Simulation summary

TiN(111) bearing a full monolayer of O on the next N sites, one third of them capped with H, vs. amorphous HfO2 at 6.7 OH/nm², initial uptake of tetrakis(dimethylamido)hafnium after the inhibitor butanethiol (100 Pa; a layer with a one-molecule gap in each cell wherever it stays), precursor supplied at 10 Pa; transition-state theory on rev-vdW-DF2//r²SCAN+rVV10 (no better than guessing on published processes) (remark: this method missed its lab check on sticking probabilities; first steps on ideal surfaces, not a film's selectivity; one patch of a glass that a learned potential made; the limits are for a further step that takes 1 s or no time; this approach missed its lab check on selectivity; uptake on HfO2 is rough; uptake on oxidised TiN is rough); lower limit of log10 of the uptake rate on oxidised TiN over that on HfO2 (150 °C): 0.0; lower limit of log10 of the uptake rate on oxidised TiN over that on HfO2 (250 °C): 0.0; upper limit of log10 of the uptake rate on oxidised TiN over that on HfO2 (150 °C): 1.0; upper limit of log10 of the uptake rate on oxidised TiN over that on HfO2 (250 °C): 2.7